amorphous In-Ga-Zn oxide (In:Ga:Zn = 1:2:1), O atom (neighbours Ga at 1.94 Å (which has 5 O), Ga at 1.97 Å (3 O), Zn at 1.99 Å (4 O), Zn at 2.15 Å (5 O); 2.97 Å from the defect) at an O vacancy (charge +1; the missing O was bonded to 1 In and 2 Ga; nearest metals Ga at 1.7 Å, In at 2.0 Å, Ga at 2.4 Å, Zn at 2.7 Å and Ga at 3.6 Å) | HSE06 on r2SCAN geometries (remark: not checked against measurements; a learned potential made the glass; this form is never the stable one in HSE06) | Fermi contact coupling A_iso of ¹⁷O -33.5 MHz | smallest-magnitude principal component of the oxygen-17 hyperfine interaction -23.8 MHz | intermediate-magnitude principal value of the ¹⁷O hyperfine tensor -24.0 MHz | ¹⁷O hyperfine principal value (largest in magnitude) -52.6 MHz
Si, Oᵢ–Pt_Si pair, charge -1, spin 1/2, about Cs symmetry, nucleus: Si with 1 Pt at 2.34 Å and 3 Si at 2.34 to 2.36 Å, 2.34 Å from the atom with the most spin, mean of 2 alike | DD-PBE0 on HSE06 geometries (remark: sensitive to the k-mesh; rough, as it's sensitive to the k-mesh; the isotropic part lacks core polarization) | ²⁹Si Fermi contact term -82.8 MHz | anisotropic HF interaction constant b for ²⁹Si (defined by A∥ = a + 2b) -15.3 MHz
CH₃CO adsorbate on Rh(211) | optB88-vdW//rev-vdW-DF2 (remark: the same calculation in rev-vdW-DF2 missed its lab check) | reaction energy to form it from the gases CH₄, H₂O and H₂ 1.14 eV
Sc/Sb co-substituted anatase TiO₂ with 4 Sc and 4 Sb on the Ti sublattice per 8 f.u., lowest-energy configuration in the search, zero-stress geometry, symmetry I4̄m2, a ≤ b along the parent anatase axes, single-domain crystal at constant strain, 0 K | DFT-LDA (remark: the same calculation in r2SCAN+rVV10 missed its lab check) | isotropic average of the static dielectric tensor 9.94 | static dielectric constant along a 10.7 | static permittivity in the b direction 10.7 | static permittivity parallel to the c axis 8.51
cubic Cu (Fm3̄m), Ta-Cl complex formed by replacing two Cu atoms with one Ta and one Cl, separated by 4.96 Å in a supercell with 108 lattice sites, nominal site-to-site distance 5.05 Å, 1 host atom adjacent to both | r2SCAN meta-GGA (remark: this method missed its lab check on indium's pairs in Cu and Ag; the interaction reaches far, so further shells and periodic images may matter) | pair binding energy (positive when binding is favorable) 0.105 eV
Ni atom dissolved interstitially in amorphous SiO₂, in the +1 charge state, mean over the most stable site of each cell | r2SCAN meta-GGA (remark: a learned potential made the glass) | QB(Ni) 0.76 e | total magnetisation 1 μ_B
gas-phase reaction SiCl3OCH(CH3)2 → CH3CHCH2 + SiCl3OH | transition-state theory on r2SCAN-D4//PBE0-D3(BJ) with Lindemann falloff (remark: the same calculation in ωB97M-V missed its lab check on main-group rates) | log₁₀ of the unimolecular rate constant k_uni (s⁻¹) at 300 °C in 100 Pa of N₂ -4.7
(101) surface of α-cristobalite SiO₂ with a single-silanol density of 4.9 nm⁻², C atom (bonded to H, 2 C and La; one of 15 alike) of intact adsorbed LaCp3, at a coverage of 0.61/nm² | r2SCAN ΔSCF on r2SCAN+rVV10 geometries (remark: its lab check passed, but had no case like this; less sure, as electrons probably drifted into a level that the hole pulls down) | binding energy Eb of the carbon 1s level with respect to the vacuum level of the surface without adsorbates (calibrated to one measured line) 289.11 eV
beta-Ta₂H (C222) | rev-vdW-DF2 (remark: not checked against measurements) | Gibbs formation energy at 200 °C under 1 bar H₂, from solid Ta, harmonic phonons -0.010 eV atom⁻¹ | Gibbs formation energy at 300 °C under 1 bar H₂, from solid Ta, harmonic phonons 0.017 eV atom⁻¹ | Gibbs formation energy at 400 °C under 1 bar H₂, from solid Ta, harmonic phonons 0.044 eV atom⁻¹
tetragonal P4mm BaTiO₃(001) ferroelectric capacitor with Fe(001) electrodes under short-circuit boundary conditions, 17 cation-containing layers, BaO facing the electrodes, body-centred cubic Fe strained into registry with the film, atomically abrupt, monodomain | r2SCAN+rVV10 (remark: not checked against measurements; carriers spilled into the film in r2SCAN+rVV10, so barriers and fields reflect a pinned band edge, not the interface) | film-center-to-bulk ratio of out-of-plane polarization 71 %
gas-phase reaction e + NiClBr → NiCl + Br⁺ + 2e | ωB97M-V//ωB97X-D3(BJ) (remark: not checked against measurements; an electronic state is unsure) | thermodynamic threshold (T = 0 K) 14.81 eV
amorphous SiCN:H dielectric whose H atomic fraction is 39% (represented by Si₃₆N₂₂C₂₈H₅₄), reaction Si-H + CH3OH → Si-OCH3 + H2 of one molecule with one Si-H bond, at a 1.5 Å scissile bond chosen as representative, where the attacked silicon has 1 H, 1 N and 2 C ligands and the leaving hydrogen binds 1 Si | PBE0-D3(BJ) on r2SCAN+rVV10 geometries (remark: barely checked against measurements; the glass is a bond-switching model; probably about 0.2 eV too low, to judge by coupled cluster on molecules) | energy of the transition state with respect to the separated reactants (free molecule and glass) 1.48 eV | ETS − E(lowest state of the molecule beside the bond) 2.06 eV
a-InGaZnO₄ at a low density of 5.53 g/cm³, O atom (neighbours Ga at 1.85 Å (which has 4 O), Ga at 1.86 Å (4 O), In at 2.21 Å (5 O); 2.96 Å from the defect) at an O vacancy holding one H (charge +1; as H on metal; the missing O was bonded to 2 In and 1 Ga; nearest metals Ga at 2.0 Å, In at 2.1 Å, In at 2.7 Å, Ga at 3.0 Å and Zn at 3.3 Å) | LAK ΔSCF on r2SCAN geometries (remark: not checked against measurements; a learned potential made the glass; without the cell's charged background, about 0.2 eV higher per unit of positive charge) | ΔEB(O 1s) with respect to the pristine-film O average 0.25 eV
the gas-phase reaction RhF4 → RhF3 + F | a collision-limit estimate on CCSD(T)//PBE0-D3(BJ) with Lindemann falloff (remark: not checked against measurements; a large T1 diagnostic; the program warned about an electronic state) | log10 of the upper-bound rate coefficient in s⁻¹ (300 °C, 100 Pa N₂ buffer gas) -12.9
Ni substituting for Al at the Σ5 (310)[001] symmetric tilt grain boundary in CsCl-type NiAl, one antisite atom per 0.78 nm² | RPBE (remark: not checked against measurements) | Rice-Wang change in reversible work of separation per antisite atom (negative if embrittling), antisite atom at its energetically preferred site on either cleaved surface 0.47 eV
layer of CH₃C adsorbed on the (001) face of beta-Mo₂N terminated by both molybdenum and nitrogen, supercell area of 1.08 nm² | rev-vdW-DF2 (remark: not checked against measurements) | average formation energy per adsorbed species at 7.4 per square nanometre, relative to CH₄ and H₂ in the gas phase 1.73 eV | average formation energy per adsorbed species at 8.3 per square nanometre, relative to CH₄ and H₂ in the gas phase 1.88 eV | average formation energy per adsorbed species at 9.3 per square nanometre, relative to CH₄ and H₂ in the gas phase 1.99 eV
cubic Al (Fm3̄m), strained along the (111) plane normal, no lateral cell relaxation | r2SCAN meta-GGA (remark: past the first instability in r2SCAN) | E_strain at tensile strain ε = 18% 148.4 meV atom⁻¹ | E_strain at tensile strain ε = 21% 186.0 meV atom⁻¹ | E_strain at tensile strain ε = 24% 223.8 meV atom⁻¹ | E_strain at tensile strain ε = 27% 261.1 meV atom⁻¹
MoO₂Cl₂ on bare tetragonal rutile TiO₂(110), molecularly adsorbed at 0.87 per nm² | HSE06-D3//r2SCAN+rVV10 (remark: not checked against measurements; depends on the slab's thickness; at best metastable, as a reacted form is lower in r2SCAN+rVV10) | adsorbate binding energy Eb (more negative = stronger binding) -1.70 eV
elementary step SiHF₃* → SiHF₂* + F* on the Si-terminated (011) surface of MnP-type RhSi (axes b < a < c) | harmonic transition-state theory on optB88-vdW//rev-vdW-DF2 (remark: the same calculation in rev-vdW-DF2 missed its lab check on barriers; only an estimate, as no saddle converged) | log10 of the forward rate constant in s⁻¹ at 200 °C 11.4 | log10 of the forward rate constant in s⁻¹ at 300 °C 11.3 | log10 of the forward rate constant in s⁻¹ at 400 °C 11.3 | log10 of the site-normalized backward rate constant in s⁻¹ at unit coverages, 300 °C 3.8 | log₁₀ of the surface reaction probability per collision from the gas phase at 300 °C -1.3
the reaction Ir(C2H4)2(Cp)* → Ir(cyclo[CCHCHCHCH])(C2H4)2* + H* on Ir(211) precovered with 5.5 H per nm², 1.82 nm² cell | optB88-vdW//rev-vdW-DF2 (remark: the same calculation in rev-vdW-DF2 missed its lab check on clean surfaces' barriers; the clean surface's value is doubtful; it binds differently on the clean surface) | change in apparent activation energy relative to the clean surface, both measured from the gas phase 1.48 eV
fluorinated monoclinic HfO2(-111), with 18.3 F per nm², band of the antisymmetric Hf-F stretch of F bonded to three Hf (mixed with the Hf-F stretch of F bonded to two Hf; 3 modes per cell), 1.3 nm² surface cell | r2SCAN+rVV10 (remark: not checked against measurements) | per-cell infrared absorption intensity for light polarized normal to the surface 4.6 km/mol
reaction Si2H6* + I* → SiH3SiH2* + HI* on Si-terminated TaSi2(10-12) precovered with 6.5 I per nm², supercell area of 1.53 nm² | harmonic transition-state theory on RPBE//rev-vdW-DF2 (remark: the surface itself rearranges; an adsorbed state may be short-lived; the barrier may be too high, as the path starts above the reactants' lowest state; the layer rearranges into a higher form than its reference, and a lower one may exist; the search may have missed a lower arrangement of the layer; only an estimate, as no saddle converged) | log10 of the forward rate constant in site⁻¹ s⁻¹ at 200 °C and unit coverages -24.8 | log10 of the forward rate constant in site⁻¹ s⁻¹ at 300 °C and unit coverages -18.8 | log10 of the forward rate constant in site⁻¹ s⁻¹ at 400 °C and unit coverages -14.5 | log10 of the site-normalized backward rate constant in s⁻¹ at unit coverages, 300 °C -10.8
monoclinic ZrO₂ (P2₁/c), Si_Zr, charge +1, spin 1/2, about C1 symmetry, nucleus: Si with 4 O at 1.62 to 1.70 Å, part of the defect, 3.35 Å from the atom with the most spin | PBEsol on HSE06 geometries | site spin magnetisation (Voronoi-cell integration) 0.000 electrons
clean Ru(0001), tetrakis(dimethylamido)titanium adsorbed on a full inhibitor layer of aniline (bound by aniline → C6H6N* + ½ H2; 1.9 per nm²), less one molecule per cell,, surface cell area 1.57 nm² | rev-vdW-DF2//r2SCAN+rVV10 (remark: not checked against measurements) | adsorption energy of the intact molecule, negative when bound -2.10 eV
H-passivated GaN(0001) (2×2) surface with N adatoms, reaction Mg(C5H5)2(g) + H* → MgC5H5* + C5H6(g) (exchange with a surface group; the molecule's C atom bonds to the surface group's H atom, and the rest of the molecule stays on the surface) at a surface N adatom, 1.05 nm² supercell | HSE06-D3(BJ)//r2SCAN+rVV10 (remark: not checked against measurements) | E_ads of the unreacted molecule (negative = bound) -1.26 eV | reaction energy with both reactants and products at infinite separation 0.56 eV | product-complex energy relative to the separated reactants (products adsorbed, not yet desorbed) -0.08 eV | desorption energy E_des (gaseous product) 0.63 eV
the gas-phase insertion SiH3N(CH3)2 + SiF2 → CH3N(CH3)SiH2SiHF2 | PBE0-D3(BJ)//ωB97X-D3(BJ) (remark: the same calculation in ωB97M-V missed its lab check on activation energies) | singlet TS enthalpy relative to isolated reactants (T = 298 K) 42.5 kJ/mol
anatase TiO₂ co-doped with 2 Sc on Ti and 2 F on O sites per 8 formula units, lowest-energy configuration found, relaxed to zero stress, space group C2/m | r2SCAN+rVV10 (remark: not checked against measurements) | VBM O fraction 0.96 | normalized projection of the CBM onto Ti atoms 0.97
reaction Pt(acac)* → Pt* + acac* on Pt(111), acac: acetylacetonate | r2SCAN+rVV10//rev-vdW-DF2 (remark: this method puts whole depositions too far uphill) | reaction energy for separately adsorbed reactants and products 0.36 eV
splitting of Si(OH)₃-OH at its Si-O bond by HF₂⁻ dissolved in water, no further explicit waters, etchant at 1 mol/L, associative path | ωB97M-V/SMD//B3LYP-D4 (remark: this method missed its lab check; with so few waters the separated reactants lie too high, so the etchant seems too reactive) | Eel(reactant complex) − Eel(separated reactants) -45.5 kJ/mol | electronic energy of the first saddle point (Si–F bond formation) measured from the separated reactants -18.8 kJ/mol | electronic energy of INT (adduct) relative to infinitely separated reactants -43.6 kJ/mol | electronic energy of the second transition state (Si–O bond breaking with hydrogen transfer) with respect to the isolated reactants -32.4 kJ/mol | ΔEel(separated reactants → product complex) -82.0 kJ/mol
AlN(10-10), with one NH2 on each top Al and one H on each top N, gain peak (mostly the antisymmetric C-H stretch of CH3 bonded to Si; the lower in wavenumber of 2 such) in the infrared difference spectrum (after less before, reacting groups only, field normal to the surface, 20 cm-1 line width) of the step N-H* + SiMe3(NMe2) → N-SiMe3* + HNMe2, 0.9 nm² cell | r2SCAN+rVV10 (remark: not checked against measurements; the product may have lower forms) | gain in integrated IR intensity per cell, taken as that of one line of matching height 12 km/mol
gas-phase dissociation Ni(PMe3) → Ni + PMe3 | CCSD(T)//ωB97X-D3(BJ) (remark: not checked against measurements; some of this molecule's thresholds have a large triples correction; a ground state's spin is unsure) | BDE at 0 K 1.78 eV
gas-phase reaction MnCp2 + NH3 → MnCp(NH2) + CpH | ωB97M(2)//PBE0-D3(BJ) (remark: not checked against measurements; the saddle lies below the separated products; a ground state's spin is unsure; the barrier from the reactants' complex may be much higher) | apparent enthalpy barrier of the single step at 298 K, relative to infinitely separated reactants 75.6 kJ/mol